{"formula": "GaF3(01-12) at its fivefold site", "case": "ligand transfer F* + SiCl4 → Cl* + SiFCl3, which hands Cl to a top Ga atom (originally bonded to 5 F; already with 1 Cl in place of as many F), 2.01 nm² cell", "xc": "HSE06-D3(BJ)//r2SCAN+rVV10", "remark": "not checked against measurements; other bonds change too", "reaction energy to the adsorbed products, referenced to the separated reactants, excluding desorption [eV]": -1.10}
{"formula": "SiH₂Cl₂(ads) → SiH₂Cl(ads) + Cl(ads) on NbSi₂(101̄2) (Si termination, Br precoverage 6.5 nm⁻²)", "case": "in-plane cell area 1.53 nm²", "xc": "harmonic transition-state theory on optB88-vdW//rev-vdW-DF2", "remark": "the same calculation in rev-vdW-DF2 missed its lab check on clean surfaces' barriers; the surface itself rearranges; an adsorbed state may be short-lived; the layer rearranges into a higher form than its reference, and a lower one may exist; only an estimate, as no saddle converged", "log10 of the rate constant of the forward reaction in s⁻¹ at 200 °C": -3.7, "log10 of the rate constant of the forward reaction in s⁻¹ at 300 °C": -1.2, "log10 of the rate constant of the forward reaction in s⁻¹ at 400 °C": 0.6}